Calculated properties

Ni$_3$Pt$_2$Co$_2$ (C2/m, No. 12), +0.8% uniaxial strain parallel to [010]; HSE03; mean density of states in a window of roughly ±0.2 eV centred on E$_F$ 0.353 states/eV per atom; spin polarization near E$_F$ -34.15 %; highest spin moment of any atom 2.295 μ_B; E$_{strain}$ 7.485 meV atom⁻¹; stress along the uniaxial loading direction (positive for tension) -3.847 GPa
Au$_2$Sc$_3$Mg (P4/mmm, No. 123); TM; mean density of states in a window of roughly ±0.2 eV centred on E$_F$ 0.903 states/eV per atom
Mo2InC (P63/mmc); PBEsol; mean density of states in a window of roughly ±0.2 eV centred on E$_F$ 0.629 states/eV per atom
Na3N (Pm-3m); PBEsol; mean density of states in a window of roughly ±0.2 eV centred on E$_F$ 0.701 states/eV per atom; ⟨v$_F$⟩ 1.270 10⁵ m/s; G$_H$ 12.34 GPa; E$_{Hill}$ 31.40 GPa; elastic stiffness coefficient c$_{11}$ 57.68 GPa; elastic stiffness coefficient c$_{12}$ 5.67 GPa
CrV$_4$ (R-3m, No. 166), -3% uniaxial strain parallel to [0001]; HSE06; mean density of states in a window of roughly ±0.2 eV centred on E$_F$ 1.046 states/eV per atom
TaHf$_2$Si$_2$ (P4/mbm, No. 127); PBEsol+SOC; mean density of states in a window of roughly ±0.2 eV centred on E$_F$ 0.412 states/eV per atom
Sn$_2$Rh$_3$Ba (P6/mmm, No. 191), under biaxial strain of -3% in the (11-20) plane, other dimensions fixed; HSE06; mean density of states in a window of roughly ±0.2 eV centred on E$_F$ 0.225 states/eV per atom; E$_{strain}$ 39.70 meV atom⁻¹; mean biaxial stress (tension positive) -11.03 GPa
SbInPAs (R3m, No. 160), pressure: 4 GPa; LDA; mean density of states in a window of roughly ±0.2 eV centred on E$_F$ 0.245 states/eV per atom; ⟨v$_F$⟩ 5.484 10⁵ m/s
Al$_2$Fe$_5$V (R-3m, No. 166); PBEsol (remark: doubtful); mean density of states in a window of roughly ±0.2 eV centred on E$_F$ 0.612 states/eV per atom; spin polarization near E$_F$ 42.95 %
Pt$_6$WNb (P4/mmm, No. 123); LDA; mean density of states in a window of roughly ±0.2 eV centred on E$_F$ 1.489 states/eV per atom
CoFeSi (P3m1, No. 156), (11-20) in-plane biaxial strain of +1%; MGGAC; mean density of states in a window of roughly ±0.2 eV centred on E$_F$ 0.272 states/eV per atom; spin polarization near E$_F$ 65.34 %; highest spin moment of any atom 2.930 μ_B
Ni$_3$Ir$_5$ (Cmmm, No. 65); PBEsol; mean density of states in a window of roughly ±0.2 eV centred on E$_F$ 1.614 states/eV per atom
NiPt$_2$ (C2/m, No. 12); r2SCAN; mean density of states in a window of roughly ±0.2 eV centred on E$_F$ 1.201 states/eV per atom; spin polarization near E$_F$ -53.66 %; highest spin moment of any atom 0.977 μ_B
NbCd3 (Pm-3m); r2SCAN+SOC; mean density of states in a window of roughly ±0.2 eV centred on E$_F$ 0.419 states/eV per atom
NiRu$_2$Mo (P4/mmm, No. 123), +1.6% uniaxial deformation along [100], cell otherwise fixed; AM05; mean density of states in a window of roughly ±0.2 eV centred on E$_F$ 0.700 states/eV per atom; ⟨v$_F$⟩ 4.407 10⁵ m/s; E$_{strain}$ 4.776 meV atom⁻¹; stress along the uniaxial loading direction (positive for tension) 7.311 GPa
NbTi$_3$CN$_3$ (Amm2, No. 38); r2SCAN; mean density of states in a window of roughly ±0.2 eV centred on E$_F$ 0.344 states/eV per atom; G$_H$ 194.7 GPa; E$_{Hill}$ 478.1 GPa; Voigt-Reuss-Hill Poisson ratio ν$_{VRH}$ 0.228; polycrystalline longitudinal elastic wave velocity v$_l$ 9.555 km/s; transverse wave speed c$_T$ in a polycrystalline solid 5.672 km/s